Simulation summary

Zr at the Σ3 (112)[1-10] symmetric tilt grain boundary in fcc Rh (one solute atom per 0.71 nm²) was studied in PBEsol (remark: only its sign in r2SCAN was checked against measurements), where its Rice-Wang change in the work of separation per solute atom (negative if embrittling) (solute left where the cleavage finds it) equals -0.02 eV.

Within PBEsol, As at the bcc Mo Σ3(110) twist grain boundary (Γ = 1/0.84 atoms/nm²) (remark: only its sign in r2SCAN was checked against measurements) is found to have a Rice-Wang change in the work of separation per solute atom (negative if embrittling) (solute at its most stable site on either fracture surface) of -2.07 eV.